Computed values

Within r2SCAN meta-GGA, rhombohedral silicon nitride (Si$_{3}$N$_{4}$) [R3c, rhombohedral] is found to have a rigidity modulus of 146 GPa and an E of 365 GPa. In the lab, Si3N4 (phase not stated) shows a Young's modulus of 300 GPa (298 K). In the lab, Si3N4 (β, P63/m) shows a shear modulus of 122 GPa. Within the Wannier-Mott model (on r2SCAN's masses and permittivity), ilmenite-type zinc metastannate (remark: by the Wannier-Mott model) is found to have a computed exciton binding energy E$_{b}$ accounted for in the optical band gap of 0.17 eV. Within HSEsol, monoclinic Pb$_{4}$Hf$_{3}$TiO$_{12}$ [Pm, monoclinic] is found to have an E$_{f}$ of -2.59 eV atom⁻¹. The (10-10) surface of rhombohedral BaTiO3 [R3m] was studied in r2SCAN meta-GGA, where its γ$_{surf}$ equals 1.00 J/m^2. rhombohedral NiCr(BO$_{3}$)$_{2}$ [R$\bar{3}$, rhombohedral] was studied in r2SCAN+U, where its magnetic moment per atom equals 0.00 μ_B/atom. Na2NiBeGa4As3 [R3m] (spin-orbit: if heavy) was studied in phonons alone in r2SCAN, at 300 K, where its resistivity due to phonon scattering at 300 K, calculated with the r2SCAN functional and any correction for spin-orbit interaction equals 28.24 uOhm cm and its electronic mean free path ℓ at T = 300 K from r²SCAN, with any spin–orbit coupling correction included equals 20.1 nm. orthorhombic Sn$_{3}$GeO$_{8}$ [Immm, orthorhombic] was studied in r2SCAN meta-GGA, where its theoretical density equals 6.75 g/cm3, its formation energy with respect to competing phases equals 34 meV atom⁻¹ and its crystal binding energy relative to isolated atoms equals 4.81 eV atom⁻¹. tetragonal AgGa$_{3}$Sb$_{2}$Te$_{2}$ [P$\bar{4}$m2, tetragonal] (temperature: 900, bands: hse06, doping: 19) was studied in r2SCAN's bands fitted to HSE06's (with spin-orbit coupling), where its band gap (+) or band overlap (−) of the band structure used, in HSE06 with SOC equals 0.36 eV. rhombohedral KLuPt$_{2}$ [R$\bar{3}$m, rhombohedral] was studied in HSE06 hybrid DFT, where its computed energy band gap equals 0.00 eV. orthorhombic SnGeSe$_{2}$ [Pmn2$_{1}$, orthorhombic] was studied in rev-vdW-DF2, where its theoretical density equals 5.72 g/cm3 and its formation energy with respect to competing phases equals 11 meV atom⁻¹. monoclinic dichromium pentoxide (Cr$_{2}$O$_{5}$) [C2/c, monoclinic] was studied in HSE06 hybrid DFT, where its computed direct band gap equals 0.14 eV. Within HSE06 hybrid DFT, Sm2O3 [C2/m] (remark: 4f levels left out) is found to have a computed direct band gap of 5.41 eV. In experiments on Sm2O3 (B-form, C2/m), the optical gap is 5.04 eV (film, 298 K, UV absorption edge). Within r2SCAN+U, tetragonal Be$_{4}$Ti$_{5}$B$_{8}$O$_{26}$ [I$\bar{4}$, tetragonal] is found to have a computed energy band gap of 2.66 eV. Within r2SCAN with independent particles and r2SCANh's gap, where absorption reaches 1 per μm, tetragonal HgZn$_{3}$Si$_{4}$As$_{8}$ [P$\bar{4}$, tetragonal] (gap: own, wavelength: 589, thickness: 500) is found to have an optical absorption edge taken at α = 1 μm⁻¹ of 1.95 eV. Within r2SCAN meta-GGA, rhombohedral VMnCo$_{4}$Ge$_{2}$ [R$\bar{3}$m, rhombohedral] is found to have a rigidity modulus of 101 GPa and an E of 261 GPa. Within Ziman's formula (on r2SCAN's electron-phonon coupling, with PBEsol's spin-orbit correction), orthorhombic HfTiAl$_{5}$Si [Pmm2, orthorhombic] (spin-orbit: if heavy) is found to have a temperature coefficient of the phonon-limited resistivity at 300 K (r2SCAN, with any spin-orbit correction) of 0.409 % per K.